DFT results

Within r2SCAN+rVV10, the Si2Cl6/cubic TaN(100) adsorption system (bare surface, distorted) (coverage 0.65 per nm², intact) (remark: this method missed its lab check; partly dissociated, with a bond stretched by over 18%; the thin slab distorts; the surface is metastable, as it has a lower form) is found to have an adsorption energy E_ads (negative = exothermic) of -5.07 eV. Within scalar-relativistic ωB97M-V, the isolated neutral K–Ta diatomic system (lowest electronic state found, classical scattering by the repulsive part of the potential, by centre-of-mass energy) (remark: not checked against measurements) is found to have a diffusion cross section at 100 eV of 4.35 Å², a diffusion cross section at 300 eV of 2.65 Å², a diffusion cross section at 1000 eV of 1.42 Å² and a diffusion cross section at 3000 eV of 0.737 Å². Within optB88-vdW//rev-vdW-DF2, self-adsorbed atomic Ni on Ni(111) (0.85 nm² cell) (remark: not checked against measurements) is found to have a mean energy of formation per adsorbate from Ni(s) at 1.2 per nm² of 1.11 eV and a mean energy of formation per adsorbate from Ni(s) at 18.9 per nm² of 0.01 eV. Within HSE06 + Boltzmann transport with a constant mean free path, HfSn (P213) (r2SCAN structure) (remark: the same calculation in r2SCAN missed its lab check; the lattice has imaginary phonons at 295 K in one or more functionals) is found to have a weak-field ordinary Hall coefficient at 295 K of 2.07 ×10⁻¹⁰ m³/C. Mo(HBr)(NH)* → Mo(NH)* + HBr* on the Mo/N-terminated β-Mo2N(001) surface was studied in RPBE//rev-vdW-DF2, where its forward barrier Ea,fwd, referenced to the adsorbed reactant equals 0.42 eV. La substituting for Si (La_Si) in 3C-SiC (F-43m, #216) (charge -1, no free-carrier scattering, 1e20 defects/cm³) was studied in PBEsol (partly with r2SCAN force constants) + T-matrix and Boltzmann transport (remark: the same calculation in r2SCAN missed its lab check on dopants that give free carriers; the defect's scattering is probably a little low; may not be converged in the phonon mesh; from a small supercell, whose images affect the defect strongly), where its relative decrease in lattice thermal conductivity κL at 300 K equals 67 % and its 1/κ_defective − 1/κ_pristine at 300 K equals 4.3 m K/kW. the gas-phase ion-pair formation e⁻ + PbBr2 → PbBr⁺ + Br⁻ + e⁻ was studied in r2SCAN-D4//ωB97X-D3(BJ) (remark: not checked against measurements), where its 0 K thermochemical limit for the reaction equals 7.02 eV. RuSi (Pm-3m, #221) (in tension along [100], other stresses relaxed) was studied in RPBE, where its σ_true at 1% tensile strain equals 4.12 GPa, its σ_true at 2.5% tensile strain equals 9.79 GPa, its σ_true at 5% tensile strain equals 18.2 GPa and its σ_true at 7.5% tensile strain equals 23.8 GPa. A C atom (in C3H9OSi; bonded to 3 H and O) of reacted SiMe3(OMe) (split into C3H9OSi (on Al and O) and CH3 (on Al)) on pristine (0001) facet of α-phase Al2O3 (coverage 0.73 per nm²) was studied in PBEsol ΔSCF on r2SCAN+rVV10 geometries (remark: its lab check passed, but had no case like this; other products may be lower), where its C 1s XPS peak position on a binding-energy scale zeroed at the adsorbate-free surface's vacuum level and calibrated with one measured line equals 292.13 eV. the reaction Rh(Me-amd)(CO)2(g) → Rh(s) + CH3NCCH2(g) + HCN(g) + 2 CO(g) + 3/2 H2(g) (Me-amd: N,N'-dimethylacetamidinate) was studied in CCSD(T) with measured sublimation enthalpies, where its reaction enthalpy at 298 K equals 3.34 eV. the gas-phase EI fragmentation pathway Sn(GeH3)Cl3 + e⁻ → [SnCl3]⁺ + GeH3 + 2e⁻ was studied in B2GP-PLYP-D3(BJ)//ωB97X-D3(BJ) (remark: not checked against measurements), where its 0 K thermochemical limit for the reaction equals 11.42 eV. Within optB88-vdW//rev-vdW-DF2, BHOC(CH3)(CHC(CH3)(O)) adsorbed on Mo(111) (remark: the same calculation in rev-vdW-DF2 missed its lab check) is found to have an E_f (vs. BH3(g), H2O(g), CH4(g), H2(g)) of 0.76 eV. CoSi2 (Fm-3m) (fluorite-type structure, under a constant hydrostatic tension of 2 GPa, in tension along [111], other stresses relaxed, stress and strain counted from the hydrostatic state) was studied in r²SCAN (remark: the structure may change to another form before the highest stress), where its lateral strain in the [1-10] direction at 9.4% elongation equals -2.8 %, its lateral strain in the [1-10] direction at 10% elongation equals -3.0 %, its lateral strain in the [1-10] direction at 12.5% elongation equals -3.5 %, its lateral strain in the [1-10] direction at 15% elongation equals -3.9 %, its lateral strain in the [1-10] direction at 17.5% elongation equals -4.2 % and its lateral strain in the [1-10] direction at 20% elongation equals -4.5 %. the initial intermediate in aqueous-phase Si–O bond breaking by HF in the Si(OSiH3)3–OH cluster model of SiO2 (3 further explicit waters, etchant at 1 mol/L, associative path; at this point: adduct) was studied in B3LYP-D4/C-PCM, where its distance between the central Si and the leaving O equals 1.681 angstrom, its Si-F bond length (entering group) equals 1.756 angstrom and its angle of the new bond relative to the bond to the leaving group equals 89 °. the isolated neutral Sr–Sb diatomic system (lowest electronic state found, head-on collision, by centre-of-mass energy) was studied in scalar-relativistic PBE0 (remark: not checked against measurements), where its internuclear separation at closest approach for E = 1 eV equals 2.321 angstrom, its internuclear separation at closest approach for E = 3 eV equals 2.136 angstrom, its internuclear separation at closest approach for E = 10 eV equals 1.857 angstrom, its internuclear separation at closest approach for E = 30 eV equals 1.558 angstrom, its internuclear separation at closest approach for E = 100 eV equals 1.231 angstrom and its internuclear separation at closest approach for E = 300 eV equals 0.948 angstrom. an O vacancy with added 2 F near the interface of orthorhombic Hf0.5Zr0.5O2(100) on amorphous SiO2 (0.3 Å into the orthorhombic Hf0.5Zr0.5O2 from interface 1) was studied in HSE (remark: one site in one model), where its total spin magnetisation in charge state +1 equals 1 μ_B and its largest atomic Hirshfeld spin population, on O, charge state +1 equals 0.62 μ_B. Within HSEsol, Sc substituting for Si (Sc_Si) in alpha-quartz SiO2 (P3_221, #154) (in its lowest form at each charge) (remark: the supercell may bias an open shell's anisotropy; not checked against measurements) is found to have a slope of the defect formation energy versus biaxial strain in the (001) plane (tensile positive) for charge state 0 of -92 meV/%, a minimum ∂E_form/∂ε over orientations, uniaxial tension along [100] with lateral relaxation, charge state 0 of -67 meV/% and a strain derivative of the defect formation energy for uniaxial stress along [100] (tensile strain positive), charge state 0, maximum over defect orientations of 12 meV/%. gas-phase ligand exchange between SiH2I2 and Al(CH3)3 to form SiH2ICH3 and Al(CH3)2I was studied in transition-state theory with Eckart tunneling on r2SCAN-D4//ωB97X-D3(BJ) (remark: not checked against measurements), where its common logarithm of the high-pressure limiting rate coefficient in cm³ molecule⁻¹ s⁻¹ at 100 °C equals -24.8, its common logarithm of the high-pressure limiting rate coefficient in cm³ molecule⁻¹ s⁻¹ at 200 °C equals -22.8, its common logarithm of the high-pressure limiting rate coefficient in cm³ molecule⁻¹ s⁻¹ at 300 °C equals -21.4 and its common logarithm of the high-pressure limiting rate coefficient in cm³ molecule⁻¹ s⁻¹ at 400 °C equals -20.4. Within DD-PBE0 on HSE06 geometries, interstitial F (F_i) in InGaZnO4 (P2/m, #10) (Ga and Zn ordered in rows, charge +2, spin 3/2, about Cs symmetry, nucleus: In with 6 O at 2.14 to 2.25 Å, 6.61 Å from the atom with the most spin, mean of 2 alike) is found to have a site spin magnetisation (Voronoi-cell integration) of -0.001 electrons. Within ωB97M-V/SMD//B3LYP-D4, the first intermediate in the aqueous cleavage of the Si-O bond of Si(OSiH3)F2-OSiH3 (a cluster model of SiO2) by water (helped by H3PO4) (3 further explicit waters, etchant at 1 mol/L, associative path; at this point: adduct) is found to have a WBI of the Si–O bond to the leaving group of 0.68, an IAO charge on the central Si atom of 1.97 e and a charge of the departing O atom in the intrinsic atomic orbital basis of -1.00 e. *CHOH → *COH + *H on theta-CuAl2(001) (Al-terminated) was studied in optB88-vdW//rev-vdW-DF2 (remark: not checked against measurements), where its ΔrE for separately adsorbed species equals 0.98 eV. Ta substituting for Sn neighboring N substituting for O (Ta_Sn–N_O) in rutile SnO2 (P4_2/mnm, #136) (charge 0, atom: Sn with 1 N at 2.06 Å and 5 O at 2.06 to 2.09 Å, 2.1 Å from the defect) was studied in r2SCAN ΔSCF (remark: such values missed their lab check, which had only other elements), where its Sn 3d BE shift vs. pristine crystal equals -0.29 eV, its initial-state component of the tin 3d XPS chemical shift, referenced to the defect-free host equals -0.19 eV and its final-state contribution to the Sn 3d core-level shift relative to the perfect crystal equals -0.10 eV. Within PBEsol ΔSCF on r2SCAN+rVV10 geometries, a C atom (in C6H19N2Si, which has no bond to the surface; bonded to 3 H and N; C-N 1.46 Å) of reacted SiMe2(NMe2)2 (turned into C6H19N2Si (with H from the slab, with no bond to the surface)) on TiN(111) with a complete O monolayer at the would-be N positions and 1/3 ML of H bound to O (coverage 1.08 per nm²) (remark: not checked against measurements; an idealized termination; other products may be lower; the hole is probably overscreened in this small cell; a charge-transfer final state, so the main line may lie higher) is found to have a binding-energy shift ΔEB of the C 1s level from that of C bound to 3 H and N in gaseous (CH3)2Si[N(CH3)2]2 after addition of the adsorbate-free surface's work function φ of -0.41 eV. the aqueous conversion of [Ga(C3H10N2)(H2O)4]³⁺ (octahedral, singlet, ligand bound by 2 amine N) to [Ga(C3H11N2)(OH)(H2O)4]³⁺ (octahedral, singlet, ligand bound by 1 amine N, protonated at amine N) (balanced by liquid water; ligand, in any protonation state: 1,3-diaminopropane) was studied in ωB97M-V/SMD//B3LYP-D4 with 12 explicit outer waters and a learned potential's vibrations (remark: not checked against measurements; unsure by about 10 kJ/mol), where its standard Gibbs free energy change at 25 °C equals 9.0 kJ mol⁻¹.